DFT results

[PET-MAD-S 1.6 (machine-learned potential)] Ti4C3N (Pm-3m): minimum optical phonon frequency ω_min at the Γ point (imaginary modes negative) = 252.8 cm^-1
[rSCAN] Pb2CGe (R3m) (remark: doubtful: it includes the strain energy of another functional's geometry): formation enthalpy = 1.0 eV per atom
[PET-OMAD-S (machine-learned potential)] Hf3Si3N8 (R3, rhombohedral): minimum optical phonon frequency ω_min at the Γ point (imaginary modes negative) = 77.65 cm^-1
[LDA] HfNiGe2Si2 (C2, monoclinic): density of states within about 0.2 eV of the Fermi energy = 0.495 states/eV per atom
[HSE06] S (P3221, trigonal), +3% uniaxial strain along [1-100], other dimensions held: calculated direct gap Eg,dir = 3.235 eV
[SevenNet-0 (machine-learned potential)] tantalum hafnium zirconium antimonide (Ta3Hf2ZrSb2) (Pm, monoclinic): minimum optical phonon frequency ω_min at the Γ point (imaginary modes negative) = 65.80 cm^-1
[r²SCAN] Ti2SiGe (P2/m, monoclinic) (remark: doubtful: it includes the strain energy of another functional's geometry): formation enthalpy = -0.5 eV per atom
[WC] B2PN, two-dimensional (2D) nanosheet, -3% biaxial strain in its plane: electron affinity = 3.1 eV